DFT results

## yttrium- and cerium-doped Pca2_1 ZrO2 with the two dopants on 6.25% and 3.12% of the cation sites respectively and 1.56% of the O sites vacant for charge compensation, stress-free, one quasi-random Zr29Y2CeO63 cell
r²SCAN results
orientationally averaged static dielectric constant, clamped cell: 26.8
εaa(0) at fixed strain, a being the long axis: 22.3
κ along b (static, fixed strain): 28.0
static dielectric constant parallel to the polarization axis c at constant strain: 30.0

## Si (space group Fd-3m), interstitial K at the extrinsic stacking fault on (111), charge +1
r2SCAN (VASP) results
Bader charge of K at the lowest-energy site in or adjacent to the fault: 0.6 e
closest potassium–silicon contact at the energetically preferred site in or adjoining the fault: 2.695 Å
Bader charge of K far from the fault: 0.5 e
distance from K to its nearest Si neighbor in the bulk-like region far from the fault: 2.587 Å